Simulation summary

the reaction HCOOH* + Cl* → HCOO* + HCl* on Mo(110) precovered with 8.0 Cl per nm², 1.12 nm² cell; rev-vdW-DF2 (remark: this method missed its lab check on clean surfaces' barriers; the layer rearranges into a higher form than its reference, and a lower one may exist; the barrier may be far too high, as the path may not begin at the reactant's lowest pose); activation barrier from the separately adsorbed reactants: 1.32 eV
H* + TiHI3* → H2* + TiI3* on Al-terminated Al3Ti(110); RPBE//rev-vdW-DF2 (remark: the saddle is only one stage's, and another may be higher; DFT didn't follow the whole path); activation barrier from the separately adsorbed reactants: 0.67 eV
conversion of adsorbed NH3 and adsorbed oxygen into adsorbed NH2 and adsorbed OH on Ru(10-11); RPBE//rev-vdW-DF2; activation barrier from the separately adsorbed reactants: 1.02 eV
surface reaction TiF2* + H* → TiF* + HF* on the Si-terminated (111) surface of C54 TiSi2; optB88-vdW//rev-vdW-DF2 (remark: the same calculation in rev-vdW-DF2 missed its lab check; the saddle is only one stage's, and another may be higher; DFT didn't follow the whole path); activation barrier from the separately adsorbed reactants: 1.40 eV
Al(CH3CH(CH2)CH3)3 + ScCl3 → Al(CH3CH(CH2)CH3)3Cl + ScCl2 (all species adsorbed, Al3Sc(111), Al/Sc termination); rev-vdW-DF2 (remark: this method missed its lab check; only an estimate, as no saddle converged); activation barrier from the separately adsorbed reactants: 1.11 eV
Al(N(CH3)2)2* + Ti(CH3)Cl3* → Al(N(CH3)2)2Cl* + Ti(CH3)Cl2* on the Al-terminated γ-TiAl(110) surface; optB88-vdW//rev-vdW-DF2 (remark: the same calculation in rev-vdW-DF2 missed its lab check; close to its periodic image, so may depend on the cell's size; a lower minimum lies just before the saddle); activation barrier from the separately adsorbed reactants: 0.52 eV
the reaction CCHCHCHC(C)O* + O* → CCHCHCC(C)O* + OH* on Ir(211); optB88-vdW//rev-vdW-DF2 (remark: the same calculation in rev-vdW-DF2 missed its lab check); activation barrier from the separately adsorbed reactants: 1.77 eV
the reaction Ni(tmeda)(C2H5)Cl* + H* → Ni(tmeda)Cl* + C2H6* on Al/Ni-terminated NiAl(110), tmeda: tetramethylethylenediamine; rev-vdW-DF2 (remark: this method missed its lab check; further bonds break past the saddle); activation barrier from the separately adsorbed reactants: 0.83 eV
H* + TaF2* → HF* + TaF* on Al-terminated Al3Ta(110); r²SCAN+rVV10//rev-vdW-DF2 (remark: the same calculation in rev-vdW-DF2 missed its lab check; the saddle is only one stage's, and another may be higher; DFT didn't follow the whole path); activation barrier from the separately adsorbed reactants: 1.90 eV
surface reaction SiH4* + Br* → SiH3* + HBr* on the Si-terminated (112) surface of tetragonal WSi2; RPBE//rev-vdW-DF2; activation barrier from the separately adsorbed reactants: 1.54 eV
reaction Rh(acac)(CO)2* + O* → Rh(acac)(CO)* + CO2* on Rh(111) precovered with 5.1 O per nm², 1.57 nm² cell, acac: acetylacetonate; RPBE//rev-vdW-DF2 (remark: the barrier may be too low, as DFT didn't follow the whole path; DFT didn't follow the whole path); activation barrier from the separately adsorbed reactants: 1.51 eV
the reaction Si2H6* + Cl* → SiH3SiH2* + HCl* on Si-terminated NiSi2(111); RPBE//rev-vdW-DF2; activation barrier from the separately adsorbed reactants: 1.54 eV
reaction between adsorbed Pt(CH2CHCH2)2 and one hydrogen adatom yielding surface-bound Pt(CH2CHCH2) and CH3CHCH2 on the Si-terminated (011) face of PtSi (axes chosen so that b < a < c); r²SCAN+rVV10//rev-vdW-DF2 (remark: the same calculation in rev-vdW-DF2 missed its lab check; the saddle is only one stage's, and another may be higher; DFT didn't follow the whole path); activation barrier from the separately adsorbed reactants: 2.05 eV
the reaction MoCl* + H* → Mo* + HCl* on Mo/N-terminated β-Mo2N(001); r²SCAN+rVV10//rev-vdW-DF2 (remark: the same calculation in rev-vdW-DF2 missed its lab check); activation barrier from the separately adsorbed reactants: 2.91 eV
SiI* + H* → HI* + Si* step on the Co/Si-terminated (100) facet of CoSi; rev-vdW-DF2 (remark: this method missed its lab check; the saddle is mainly another motion than the bond's breaking; the top lies below the separated reactants or products); activation barrier from the separately adsorbed reactants: 1.15 eV
the reaction Al(N(CH3)2)2* + CoCl2* → Al(N(CH3)2)2Cl* + CoCl* on Al/Co-terminated CoAl(110); optB88-vdW//rev-vdW-DF2 (remark: the same calculation in rev-vdW-DF2 missed its lab check; a lower minimum lies just before the saddle); activation barrier from the separately adsorbed reactants: 0.42 eV
conversion of adsorbed CH3CO and adsorbed oxygen into adsorbed CH2CO and adsorbed OH on Ni(111); optB88-vdW//rev-vdW-DF2 (remark: the same calculation in rev-vdW-DF2 missed its lab check; the barrier may be too low, as DFT didn't follow the whole path); activation barrier from the separately adsorbed reactants: 1.15 eV
reaction MoH2Cp2* + H* → MoH2(Cp)* + CpH* on Si-terminated Mo3Si(110); r²SCAN+rVV10//rev-vdW-DF2 (remark: the same calculation in rev-vdW-DF2 missed its lab check; the saddle is only one stage's, and another may be higher; DFT didn't follow the whole path); activation barrier from the separately adsorbed reactants: 0.75 eV
elementary step cyclo[C(CHCH3)CHCHCHCH]* + O* -> cyclo[C(CHCH2)CHCHCHCH]* + OH* on the Co(0001) surface; optB88-vdW//rev-vdW-DF2 (remark: the same calculation in rev-vdW-DF2 missed its lab check); activation barrier from the separately adsorbed reactants: 1.15 eV
conversion of adsorbed CH2 and adsorbed oxygen into adsorbed CH and adsorbed OH on Cu(111); r²SCAN+rVV10//rev-vdW-DF2 (remark: the same calculation in rev-vdW-DF2 missed its lab check); activation barrier from the separately adsorbed reactants: 1.09 eV
adsorbed AlH(CH3)2I + adsorbed Cu → adsorbed Al(CH3)2I + adsorbed CuH on Al-terminated θ-CuAl2(001); optB88-vdW//rev-vdW-DF2 (remark: the same calculation in rev-vdW-DF2 missed its lab check; the surface itself rearranges; only an estimate, as no saddle converged); activation barrier from the separately adsorbed reactants: 0.98 eV
reaction H2O* + O* → 2 OH* on Si-terminated tetragonal MoSi2(112); rev-vdW-DF2 (remark: this method missed its lab check; a lower minimum lies just before the saddle; the top lies below the separated reactants or products); activation barrier from the separately adsorbed reactants: -0.28 eV
the reaction Al(N(CH3)2)2* + IrCl(CO)3* → Al(N(CH3)2)2Cl* + Ir(CO)3* on Al/Ir-terminated IrAl(110); RPBE//rev-vdW-DF2 (remark: a lower path, on which other bonds change too, may exist; only an estimate, as no saddle converged); activation barrier from the separately adsorbed reactants: 0.35 eV
the reaction Ta(CH3)3Cl2* + SiH3* → Ta(CH3)3Cl* + SiH3Cl* on Si-terminated TaSi2(10-12); rev-vdW-DF2 (remark: this method missed its lab check; further bonds break past the saddle); activation barrier from the separately adsorbed reactants: 1.39 eV